Computed values

Formula  Symmetry  Case  measured  Method  Result
A15 Nb3Te  -  Te-site B, 1/8 substitution  -  r²SCAN  N(E) within ~0.4 eV of EF 0.465 states/eV per atom
hexagonal Ca2VIr3  P6_3/mmc, No. 194  -  -  r²SCAN  N(E) within ~0.4 eV of EF 0.682 states/eV per atom
orthorhombic Sr2Cu4GeAs3  C222, No. 21  Sr-site Hf, 1/6 substitution  -  r²SCAN+SOC  N(E) within ~0.4 eV of EF 0.220 states/eV per atom
triclinic Au4In10Bi  P-1, No. 2  -  -  PBEsol  N(E) within ~0.4 eV of EF 0.370 states/eV per atom
W3VS7Te  P3m1  neutral Te-on-S antisite (site 2 of 7), 36-atom cell  -  rVV10  N(E) within ~0.4 eV of EF 0.195 states/eV per atom; spin polarisation near the Fermi level -23.47 %; net magnetic moment of the simulation cell (spin only) 2.866 Bohr magnetons; largest atomic spin magnetic moment 0.730 Bohr magnetons
TaNb5C3Se6  Cm  -  -  r²SCAN+D3(BJ)  N(E) within ~0.4 eV of EF 0.238 states/eV per atom; ΔH_mix relative to Nb2CSe2 (R-3m) and Ta2CSe2 (R-3m) -1.827 meV per atom
orthorhombic NaRaAgAs2  F222, No. 22  -  -  HSE06  N(E) within ~0.4 eV of EF 0.087 states/eV per atom
Mg4FePt5Pd4  Cm  middle pair  -  HISS  N(E) within ~0.4 eV of EF 0.305 states/eV per atom; spin polarisation near the Fermi level -6.27 %; net magnetic moment of the simulation cell (spin only) 7.829 Bohr magnetons; largest atomic spin magnetic moment 3.642 Bohr magnetons
trigonal dimanganese nitride  P-31m, No. 162  -  Mn2N (orthorhombic, Pbcn): ordered moment 1.6 μB (for Mn, 120 K)  HSE06  N(E) within ~0.4 eV of EF 0.363 states/eV per atom; spin polarisation near the Fermi level -17.02 %; largest atomic spin magnetic moment 2.805 Bohr magnetons
trigonal PtPd2Te6  P-3m1, No. 164  -  -  vdW-DF3-opt1  N(E) within ~0.4 eV of EF 0.463 states/eV per atom
rock-salt cadmium telluride  -  -  -  LDA  N(E) within ~0.4 eV of EF 0.476 states/eV per atom
tetragonal Ag2InSnTe4  I-42m, No. 121  -  -  r²SCAN+rVV10  N(E) within ~0.4 eV of EF 0.263 states/eV per atom
monoclinic Sr2Ca2SiGe3N4  Pm, No. 6  -  -  N12  N(E) within ~0.4 eV of EF 0.189 states/eV per atom
W5MoAl2  P-4m2  -  -  TPSS  N(E) within ~0.4 eV of EF 0.399 states/eV per atom
Hf3N  R-3c  -  -  PBEsol  N(E) within ~0.4 eV of EF 0.652 states/eV per atom
cubic CaPtSi  P2_13, No. 198  -  -  PBEsol  N(E) within ~0.4 eV of EF 0.286 states/eV per atom
CuAl2-type AgIn2  -  In-site Ca, 1/16 substitution  -  HSE06  N(E) within ~0.4 eV of EF 0.340 states/eV per atom
tetragonal TiWPt2Si4  P4/mmm, No. 123  -  -  r²SCAN+SOC  N(E) within ~0.4 eV of EF 0.438 states/eV per atom
tetragonal YMo2Si2C  P4/mmm, No. 123  -  -  SG4  N(E) within ~0.4 eV of EF 0.547 states/eV per atom
tetragonal Ag3Cu  P4/nmm, No. 129  neutral Ag vacancy (site 2 of 3), 32-atom supercell  -  r²SCAN  N(E) within ~0.4 eV of EF 0.278 states/eV per atom
trigonal Pt2InS3  P-3m1, No. 164  In-site Cd, 16.7% Cd-doped  -  HLE17  N(E) within ~0.4 eV of EF 0.305 states/eV per atom
monoclinic Pd5Zn6  C2/m, No. 12  Pd-site Pt (site 3 of 3), 1/15 substitution  -  OFR2  N(E) within ~0.4 eV of EF 0.306 states/eV per atom
tetragonal Mg2Rh5ZnB2  P4/mbm, No. 127  Mg-site Cd, 1/8 substitution  -  r²SCAN  N(E) within ~0.4 eV of EF 0.316 states/eV per atom
Ca2AuAg  Fm-3m  neutral Ag vacancy, 32-atom cell  -  MS0  N(E) within ~0.4 eV of EF 0.606 states/eV per atom